Simulation summary

h-BN (space group P63/mmc), Ir_{B} defect
functional: DD-RSH-CAM
distance between Ir and its nearest neighbor N in the +2 charge state: 1.84 Å
off-center distance of the Ir dopant, charge state +2: 1.10 Å
distance between Ir and its nearest neighbor N in the +1 charge state: 1.87 Å
off-center distance of the Ir dopant, charge state +1: 1.13 Å
distance between Ir and its nearest neighbor N in the 0 charge state: 1.93 Å
off-center distance of the Ir dopant, charge state 0: 1.23 Å

wurtzite AlN (space group P63mc), Ir on Al's site
functional: r2SCAN meta-GGA
distance between Ir and its nearest neighbor N in the -4 charge state: 2.14 Å
off-center distance of the Ir dopant, charge state -4: 0.59 Å

alpha-Si3N4 (space group P31c), Ir on Si's site, on the 6c site with 4 N neighbours at a mean 1.74 Å
functional: HSE06 hybrid DFT
distance between Ir and its nearest neighbor N in the -2 charge state: 2.02 Å
off-center distance of the Ir dopant, charge state -2: 0.47 Å
distance between Ir and its nearest neighbor N in the -3 charge state: 1.99 Å
off-center distance of the Ir dopant, charge state -3: 0.61 Å
distance between Ir and its nearest neighbor N in the -4 charge state: 2.03 Å
off-center distance of the Ir dopant, charge state -4: 0.71 Å